Simulation summary

crystal & space group & method & result \\
\hline
orthorhombic CaO3Sn2 & Pnma & HSE06 & theoretical least direct gap 2.18 eV \\
cubic La2O7Pb2 & Fd-3m & HSE06 & theoretical least direct gap 2.20 eV; theoretical band gap with spin-orbit coupling 2.17 eV \\
hexagonal KMo2SbSe & P-6m2 & HSE06 & theoretical least direct gap 0.05 eV \\
cubic Bi12O20Sn & I23 & HSE06 & theoretical least direct gap 3.97 eV \\
CsTaTeO6 & P4122 & HSE06 & theoretical least direct gap 3.78 eV \\
monoclinic Li11Nb3O17W & Cm & HSE06 & theoretical least direct gap 4.81 eV; theoretical band gap with spin-orbit coupling 4.70 eV; density 4.38 g/cm³; energy above competing phases 62 meV/atom \\
rhombohedral yttrium(III) iodide (YI3) & R-3 & HSE06 & theoretical least direct gap 3.92 eV; theoretical band gap with spin-orbit coupling 3.32 eV \\
tetragonal AgAl2CuS4 & I-4 & HSE06 & theoretical least direct gap 3.04 eV; theoretical band gap with spin-orbit coupling 3.03 eV; density 3.67 g/cm³; energy above competing phases 13 meV/atom \\
CsRb2SeF & Pna21 & HSE06 & theoretical least direct gap 2.92 eV; theoretical band gap with spin-orbit coupling 2.83 eV \\
monoclinic Li5NbO5 & C2/m & HSE06 & theoretical least direct gap 4.77 eV \\
tetragonal N2PoTh2 & I4/mmm & HSE06 & theoretical least direct gap 2.07 eV; theoretical band gap with spin-orbit coupling 1.21 eV \\
orthorhombic MoO7Si2 & Pnnm & r2SCAN+U & theoretical least direct gap 3.87 eV \\